ZnSiN2 (R3m) / r²SCAN / lattice constant a 3.055 Å / lattice constant c 15.56 Å / density 4.811 g/cm³ / mean distance to the nearest neighbour 1.775 Å / shortest distance from Zn to its first shell of neighbours 1.936 Å / longest distance from Zn to its first shell of neighbours 2.109 Å
Ni2SnSb (P-6m2) / r²SCAN / lattice constant a 3.937 Å / lattice constant c 5.063 Å / density 8.744 g/cm³ / mean distance to the nearest neighbour 2.552 Å / mean distance from Ni to its 8 nearest neighbours 2.584 Å